When an isolated sheet of orthorhombic SnGeSe2 in Pmc2_1, no. 26 (3 layers thick) is calculated with rVV10, the mean nearest-neighbour distance is 2.677 angstrom, the thickness between the outermost atoms is 14.36 angstrom and the average interlayer spacing is 5.759 angstrom.
We ran r2SCAN on a (110)-oriented cubic mercuric telluride surface in F-43m, no. 216 (film thickness 6.9 Å) and found that its mean nearest-neighbour distance is 2.798 angstrom, its film thickness (nucleus to nucleus) is 5.022 angstrom and its shortest interatomic distance is 2.788 angstrom.
We ran PBEsol on a (100)-oriented orthorhombic NbW surface in Cmmm, no. 65 (film thickness 6.4 Å) and found that its mean nearest-neighbour distance is 2.644 angstrom, its film thickness (nucleus to nucleus) is 4.763 angstrom and its shortest interatomic distance is 2.608 angstrom.
When a (001) surface slab of gold (thickness ≈ 12 Å, Nb substituted for the outermost Au) is calculated with PBE, the mean nearest-neighbour distance is 2.807 angstrom, the thickness between the outermost atoms is 9.551 angstrom and the substituent–host nearest-neighbor distance in the film is 2.753 angstrom.
When a (11-20)-oriented trigonal lanthanum lutetium oxide surface in P3m1, no. 156 (film thickness 5.6 Å) is calculated with PBE, the mean nearest-neighbour distance is 2.171 angstrom, the film thickness (nucleus to nucleus) is 4.603 angstrom and the shortest interatomic distance is 1.993 angstrom.
When a (11-20)-oriented rhombohedral silver indium telluride surface in R3m, no. 160 (film thickness 7.0 Å) is calculated with PBE, the mean nearest-neighbour distance is 2.759 angstrom, the film thickness (nucleus to nucleus) is 5.325 angstrom and the shortest interatomic distance is 2.718 angstrom.
We ran PBEsol on a (010)-oriented orthorhombic Ni2GeSi surface in Pmc2_1, no. 26 (film thickness 11.3 Å) and found that its mean nearest-neighbour distance is 2.282 angstrom, its film thickness (nucleus to nucleus) is 9.870 angstrom and its shortest interatomic distance is 2.214 angstrom.
When a (100)-oriented tetragonal ThPd2Si2 surface in I4/mmm, no. 139 (film thickness 4.2 Å) is calculated with r2SCAN, the mean nearest-neighbour distance is 2.540 angstrom, the film thickness (nucleus to nucleus) is 2.320 angstrom and the shortest interatomic distance is 2.446 angstrom.
We ran PBE on a (11-20)-oriented rhombohedral GaAlO3 surface in R-3, no. 148 (film thickness 9.9 Å) and found that its mean nearest-neighbour distance is 1.865 angstrom, its film thickness (nucleus to nucleus) is 9.438 angstrom and its shortest interatomic distance is 1.768 angstrom.
When a (11-20)-oriented trigonal FePtNi surface in P3m1, no. 156 (film thickness 4.0 Å) is calculated with PBEsol, the mean nearest-neighbour distance is 2.411 angstrom, the film thickness (nucleus to nucleus) is 2.653 angstrom and the shortest interatomic distance is 2.267 angstrom.
When a (100)-oriented orthorhombic Ag2CuSn surface in Pmn2_1, no. 31 (film thickness 4.6 Å) is calculated with PBEsol, the mean nearest-neighbour distance is 2.735 angstrom, the film thickness (nucleus to nucleus) is 2.478 angstrom and the shortest interatomic distance is 2.711 angstrom.
We ran PBEsol on the (001) surface of TiMo2Si6 in C222 (12.9 Å film) and found that its mean nearest-neighbour distance is 2.503 angstrom, its film thickness (nucleus to nucleus) is 10.92 angstrom and its shortest interatomic distance is 2.434 angstrom.
We ran PBE on a (010)-oriented orthorhombic magnesium silicon nitride surface (film thickness 9.7 Å) and found that its mean nearest-neighbour distance is 1.799 angstrom, its film thickness (nucleus to nucleus) is 8.492 angstrom and its shortest interatomic distance is 1.647 angstrom.
When a (100)-oriented orthorhombic CdSb2 surface in Pna2_1, no. 33 (film thickness 17.0 Å) is calculated with r2SCAN, the mean nearest-neighbour distance is 2.807 angstrom, the film thickness (nucleus to nucleus) is 14.84 angstrom and the shortest interatomic distance is 2.797 angstrom.
When a (100)-oriented tetragonal LaIrSi3 surface in I4mm, no. 107 (film thickness 6.4 Å) is calculated with PBE, the mean nearest-neighbour distance is 2.537 angstrom, the film thickness (nucleus to nucleus) is 4.419 angstrom and the shortest interatomic distance is 2.325 angstrom.
When an isolated sheet of hexagonal WSTe in P6_3mc, no. 186 (1L) is calculated with PBE+D3(BJ), the mean nearest-neighbour distance is 2.524 angstrom, the thickness between the outermost atoms is 3.407 angstrom and the unit cell dimension a is 3.324 angstrom.
We ran PBEsol on a (10-10)-oriented hexagonal YLiSi surface in P-62m, no. 189 (film thickness 18.0 Å) and found that its mean nearest-neighbour distance is 2.743 angstrom, its film thickness (nucleus to nucleus) is 16.83 angstrom and its shortest interatomic distance is 2.629 angstrom.
When a (11-20)-oriented trigonal GaVC2 surface in P3m1, no. 156 (film thickness 6.7 Å) is calculated with PBEsol, the mean nearest-neighbour distance is 1.880 angstrom, the film thickness (nucleus to nucleus) is 6.464 angstrom and the shortest interatomic distance is 1.364 angstrom.
When a (001)-oriented monoclinic HfTiSi4 surface in P2/c, no. 13 (film thickness 6.0 Å) is calculated with PBEsol, the mean nearest-neighbour distance is 2.487 angstrom, the film thickness (nucleus to nucleus) is 4.909 angstrom and the shortest interatomic distance is 2.424 angstrom.
When a (101)-oriented tetragonal HfWO4 surface in P4/mmm, no. 123 (film thickness 8.6 Å) is calculated with PBEsol, the mean nearest-neighbour distance is 2.064 angstrom, the film thickness (nucleus to nucleus) is 7.515 angstrom and the shortest interatomic distance is 1.952 angstrom.
When a (11-20)-oriented rhombohedral Cs2PtCl3I3 surface in R3m, no. 160 (film thickness 4.0 Å) is calculated with PBE, the mean nearest-neighbour distance is 2.723 angstrom, the film thickness (nucleus to nucleus) is 3.850 angstrom and the shortest interatomic distance is 2.396 angstrom.
We ran PBEsol on a (010)-oriented orthorhombic LiTi2O4 surface in Imm2, no. 44 (film thickness 10.0 Å) and found that its mean nearest-neighbour distance is 1.904 angstrom, its film thickness (nucleus to nucleus) is 8.649 angstrom and its shortest interatomic distance is 1.780 angstrom.
We ran PBE+D3(BJ) on an isolated sheet of monoclinic In3AlGa2S3Se3 in Cm, no. 8 (2 layers thick) and found that its mean nearest-neighbour distance is 2.491 angstrom, its thickness between the outermost atoms is 13.01 angstrom and its average interlayer spacing is 7.890 angstrom.
When an isolated sheet of Zr2Sn2S4Te3Se is calculated with PBEsol, the mean nearest-neighbour distance is 2.635 angstrom, the thickness between the outermost atoms is 3.322 angstrom, the unit cell dimension a is 7.447 angstrom, the unit-cell parameter b is 13.48 angstrom, the avg. distance from Se to its 3 NNs is 2.728 angstrom and the avg. distance from Te to its 3 NNs is 2.939 angstrom.